Computed values

| Crystal | Functional | Shortest adatom–Rh bond length at the global-minimum site [angstrom] | Perpendicular height over the clean surface's highest atom, in the most favorable site [angstrom] | net atomic charge from Bader analysis at the most stable site [e] | Magnitude of the Hirshfeld atomic spin population N↑ − N↓ of the adatom at the minimum-energy site [Bohr magnetons] | E_hcp − E_fcc [eV] |
|---|---|---|---|---|---|---|
| a single Ti adatom on Rh(111) under 1.5% of biaxial tension | PBEsol | 2.29 | 1.63 | 1.15 | 0.00 | -0.257 |